Computed values

At the r2SCAN shifted to the HSE06 gap level, Mg3SrSiN4 in I41/a, #88 shows an index of refraction at 589 nm for light polarized perpendicular to the c-axis of 2.19 and a nc(589 nm) of 2.12. At the r2SCAN+rVV10 level, C5H7N5O6 in P-1, #2 shows an incompressibility of 27 GPa. At the DFT (r2SCAN) level, Ta4Mo3Pt in Pmmm shows a plasma energy ħω_p of 4.65 eV, a Fermi velocity vF (rms) of 5.26 ×10⁵ m/s, an electrical resistivity times electron MFP of 13.0 ×10⁻¹⁶ Ω m², a smallest principal plasma frequency of 4.56 eV, a Drude plasma energy (maximum over directions) of 4.75 eV and a resistivity × MFP along the best axis of 12.6 ×10⁻¹⁶ Ω m². At the r2SCAN+rVV10 level, C4H6B12Cs2I12N2 in C2/m, #12 shows a V/N of 23.2 Å³ per atom. At the DFT (r2SCAN) level, Mn2YbGe2 in I4/mmm, #139 shows an Im ε_inter at ħω = 0.5 eV of 37, an Im ε_inter at ħω = 0.75 eV of 24, an Im ε_inter at ħω = 1 eV of 10, an Im ε_inter at ħω = 1.25 eV of 9.5, an Im ε_inter at ħω = 1.5 eV of 13 and an Im ε_inter at ħω = 2 eV of 18. According to hybrid DFT (HSE06), Cd2Ba2O2TeS in P3m1, #156 has a computed bandgap of 1.53 eV. According to DFT (r2SCAN), PaCe2Ca3P6 in C2/m, #12 has a magnetic moment at the Ce site of 0.57 Bohr magnetons. At the r2SCAN+U level, NiCu3O6 in Cmmm, #65 shows an optical reflectivity R at 450 nm of 45 %, an optical reflectivity R at 550 nm of 41 %, an optical reflectivity R at 633 nm of 47 % and an optical reflectivity R at 650 nm of 48 %. According to DFT (r2SCAN), Rh6WMg5 in Immm, #71 has a lightness (L*) of 80, a CIELAB a* of 0.00, a CIELAB b* of 0.00 and a chroma in the CIE L*a*b* colour space of 0.00. At the DFT (r2SCAN) level, Fe5Ta in Cmmm, #65 shows an Im ε_inter at ħω = 3 eV of 21 and an Im ε_inter at ħω = 5 eV of 10. At the DFT (r2SCAN) level, RuMgLa in Cmce, #64 shows a volume-specific absorption cross-section σ_abs/V of a small sphere in H₂O (400–700 nm) of 14 μm²/μm³ and a volume-specific absorption cross-section σ_abs/V of a small sphere in H₂O (700–1350 nm) of 5.9 μm²/μm³. According to DFT (r2SCAN), InRuCo2N in P4/mmm, #123 has a Vzz(Co) of 2.54 ×10²¹ V/m², a ηQ(Co) of 0.18, a magnitude of CQ(Co) of 25.8 MHz, a highest nuclear quadrupole resonance frequency of cobalt of 5.50 MHz, a Vzz(Ru) of 3.12 ×10²¹ V/m² and a ηQ(Ru) of 0.00. At the DFT (r2SCAN) level, Zn15Mn in P-6m2, #187 shows a worst-axis resistivity scaling figure of merit ρ0 × λ of 17.0 ×10⁻¹⁶ Ω m² and a spin polarisation of the current of 34 %. Experiment gives MnSe (Fm-3m) a cohesive energy of 680 kJ/mol (heats of formation) and a density of 5.55 g/cm³ (288 K). According to DFT (r2SCAN), MnSe in Amm2, #38 has an energy above the hull (EAH) of 114 meV atom⁻¹, a cohesive energy per atom of 3.71 eV per atom and a calculated density of 4.67 g/cm3. According to DFT (r2SCAN), ReNbCe2N6 in P21/c, #14 has an optical reflectivity R at 450 nm of 44 %, an optical reflectivity R at 550 nm of 43 %, an optical reflectivity R at 633 nm of 42 % and an optical reflectivity R at 650 nm of 42 %. At the DFT (r2SCAN) level, Sc8As4PS3 in R-3m, #166 shows a lightness (L*) of 64, a CIELAB a* of -2, a CIELAB b* of -2 and a chroma in the CIE L*a*b* colour space of 3.